Computed values

Ge on Si's site near the interface of amorphous SiO2 on amorphous InGaZnO4, 0.2 Å into the amorphous SiO2 from interface 2, at a site bonded to 4 O
functional: HISS
remark: one site in one model; shallow levels aren't counted
stable charge q between the valence and conduction band edges of a-InGaZnO₄: 0.00 e

C_O defect near the interface between amorphous HfO₂ and the amorphous InGaZnO₄ beneath it, a-InGaZnO₄ side of interface 1, d = 3.1 Å
functional: HISS
remark: one site in one model; shallow levels aren't counted; includes a wider rearrangement of the stack
stable charge q between the valence and conduction band edges of a-InGaZnO₄: 6 e